At the r²SCAN level, Zr2Ir (space group I4/mcm, #140) shows a 4d-projected local density of states at the Fermi level per eV per zirconium atom of 1.08 and a 5d-projected local density of states at the Fermi level per eV per iridium atom of 0.38. According to r²SCAN, MnPt6Au (space group P4/mmm, #123) has a 3d-projected local density of states at the Fermi level per eV per manganese atom of 0.18, a 5d-projected local density of states at the Fermi level per eV per platinum atom of 0.91 and a 5d-projected local density of states at the Fermi level per eV per gold atom of 0.20. At the r²SCAN level, BaCaPtSi3 (space group Fmmm, #69) shows a 5d-projected local density of states at the Fermi level per eV per barium atom of 0.43, a 3d-projected local density of states at the Fermi level per eV per calcium atom of 0.22, a 5d-projected local density of states at the Fermi level per eV per platinum atom of 0.25 and a 3p-projected local density of states at the Fermi level per eV per silicon atom of 0.39. According to r²SCAN, MgAg6Zn5 (space group Immm, #71) has a 4d-projected local density of states at the Fermi level per eV per silver atom of 0.030 and a 3d-projected local density of states at the Fermi level per eV per zinc atom of 0.004. According to r²SCAN, FeNb4Se8 (space group P63/mmc, #194) has a 3d-projected local density of states at the Fermi level per eV per iron atom of 0.80, a 4d-projected local density of states at the Fermi level per eV per niobium atom of 0.80 and a 4p-projected local density of states at the Fermi level per eV per selenium atom of 0.13. According to r²SCAN, YTaFe (space group P4/nmm, #129) has a 4d-projected local density of states at the Fermi level per eV per yttrium atom of 0.83, a 5d-projected local density of states at the Fermi level per eV per tantalum atom of 0.61 and a 3d-projected local density of states at the Fermi level per eV per iron atom of 0.34. According to r²SCAN, ThZn4 (space group I4/mmm, #139) has a 6d-projected local density of states at the Fermi level per eV per thorium atom of 1.05, a 5f-projected local density of states at the Fermi level per eV per thorium atom of 0.26 and a 3d-projected local density of states at the Fermi level per eV per zinc atom of 0.011. At the r²SCAN level, Mg2HfPd3 (space group P4/mmm, #123) shows a 5d-projected local density of states at the Fermi level per eV per hafnium atom of 0.83 and a 4d-projected local density of states at the Fermi level per eV per palladium atom of 0.21. According to r²SCAN, Ru4IrGa5 (space group P4/mmm, #123) has a 4d-projected local density of states at the Fermi level per eV per ruthenium atom of 1.42, a 5d-projected local density of states at the Fermi level per eV per iridium atom of 0.34, a 4s-projected local density of states at the Fermi level per eV per gallium atom of 0.019 and a 4p-projected local density of states at the Fermi level per eV per gallium atom of 0.12. According to r²SCAN, Au3Ga2 (space group Pnma, #62) has a 5d-projected local density of states at the Fermi level per eV per gold atom of 0.069, a 4s-projected local density of states at the Fermi level per eV per gallium atom of 0.095 and a 4p-projected local density of states at the Fermi level per eV per gallium atom of 0.30. According to r2SCAN+rVV10, Sn3As2Te6 (space group P-3, #147) has a 5s-projected local density of states at the Fermi level per eV per tin atom of 0.009, a 5p-projected local density of states at the Fermi level per eV per tin atom of 0.070, a 4s-projected local density of states at the Fermi level per eV per arsenic atom of 0.015, a 4p-projected local density of states at the Fermi level per eV per arsenic atom of 0.093, a 5s-projected local density of states at the Fermi level per eV per tellurium atom of 0.008 and a 5p-projected local density of states at the Fermi level per eV per tellurium atom of 0.042. According to r2SCAN+rVV10, Zr3Bi2Sb (space group Cmcm) has a 4d-projected local density of states at the Fermi level per eV per zirconium atom of 0.92, a 6s-projected local density of states at the Fermi level per eV per bismuth atom of 0.011, a 6p-projected local density of states at the Fermi level per eV per bismuth atom of 0.18, a 5s-projected local density of states at the Fermi level per eV per antimony atom of 0.005 and a 5p-projected local density of states at the Fermi level per eV per antimony atom of 0.092. At the r²SCAN level, CaRuIrSi2 (space group I-4m2, #119) shows a 3d-projected local density of states at the Fermi level per eV per calcium atom of 0.47, a 4d-projected local density of states at the Fermi level per eV per ruthenium atom of 0.71, a 5d-projected local density of states at the Fermi level per eV per iridium atom of 0.33 and a 3p-projected local density of states at the Fermi level per eV per silicon atom of 0.26. At the r²SCAN level, La2ZnAl (space group P4/mmm, #123) shows a 5d-projected local density of states at the Fermi level per eV per lanthanum atom of 1.16, a 4f-projected local density of states at the Fermi level per eV per lanthanum atom of 0.15, a 3d-projected local density of states at the Fermi level per eV per zinc atom of 0.018 and a 3p-projected local density of states at the Fermi level per eV per aluminum atom of 0.63. According to r²SCAN, Hf4C2TeSe (space group P-6m2, #187) has a 5d-projected local density of states at the Fermi level per eV per hafnium atom of 0.29, a 2p-projected local density of states at the Fermi level per eV per carbon atom of 0.033, a 5s-projected local density of states at the Fermi level per eV per tellurium atom of 0.006, a 5p-projected local density of states at the Fermi level per eV per tellurium atom of 0.039 and a 4p-projected local density of states at the Fermi level per eV per selenium atom of 0.027. According to r²SCAN, Ba2Ga2Al (space group C2/m, #12) has a 5d-projected local density of states at the Fermi level per eV per barium atom of 0.45, a 4s-projected local density of states at the Fermi level per eV per gallium atom of 0.026, a 4p-projected local density of states at the Fermi level per eV per gallium atom of 0.50 and a 3p-projected local density of states at the Fermi level per eV per aluminum atom of 0.16.